First-principles data

AgNi15B8 [Imm2]; r2SCAN+SOC; density of states within about 0.4 eV of the Fermi level: 0.584 states/eV per atom
Pt2RhMg3 [P-3m1]; DFT-HSE06; density of states within about 0.4 eV of the Fermi level: 0.176 states/eV per atom
HfZr4TiN6 [P4mm]; DFT-HSE06; density of states within about 0.4 eV of the Fermi level: 0.300 states/eV per atom
LaYCu2 [Fm-3m], Ni substituting for Cu, 1 in 16; r2SCAN+rVV10+SOC; density of states within about 0.4 eV of the Fermi level: 0.744 states/eV per atom
Ba4Mg3Ag [P4/mmm]; DFT (LDA); density of states within about 0.4 eV of the Fermi level: 0.896 states/eV per atom
CaPd2Au10 [P-1]; DFT-PBEsol; density of states within about 0.4 eV of the Fermi level: 0.353 states/eV per atom
Cu3Au2Pd3 [Pmmm], Pt_Pd center (site 2 of 3), 1/12 substitution; DFT-HSE06; density of states within about 0.4 eV of the Fermi level: 0.304 states/eV per atom
SrGa2Al6 [P4/mmm], Ni substituting for Al (site 2 of 3), 1 in 24; HISS+SOC (remark: doubtful); density of states within about 0.4 eV of the Fermi level: 0.313 states/eV per atom
Hf2S [Cmcm]; SCAN+rVV10 (remark: doubtful: the average over energy may be far from the value at the Fermi level itself, and can even change the other way); density of states within about 0.4 eV of the Fermi level: 0.443 states/eV per atom
ThBrCl [P2_1/m], I_Br center, 1/8 substitution; r2SCAN+D3(BJ); density of states within about 0.4 eV of the Fermi level: 0.439 states/eV per atom
TiHf2N2 [C2/m], O_N center (next to 5 Hf and 1 Ti), 1/12 substitution; DFT-PBEsol; density of states within about 0.4 eV of the Fermi level: 0.451 states/eV per atom
V5Se4 [I4/m], Li_V center (12-fold site), 1/15 substitution; DFT-HSE06; density of states within about 0.4 eV of the Fermi level: 0.480 states/eV per atom
Sn2GaSb [I-42d], In_Ga center, 1/8 substitution; DFT-HSE06; density of states within about 0.4 eV of the Fermi level: 0.046 states/eV per atom
Al11NbTi4 [P4mm], Zr_Nb center, 1/4 substitution; MS1; density of states within about 0.4 eV of the Fermi level: 0.403 states/eV per atom
AlNi2 [Pnma]; vdW-DF2; density of states within about 0.4 eV of the Fermi level: 0.596 states/eV per atom
Al10Cu4Ru [I4/mmm], Ge_Al center (site 1 of 3), 1/20 substitution; r2SCAN+SOC; density of states within about 0.4 eV of the Fermi level: 0.344 states/eV per atom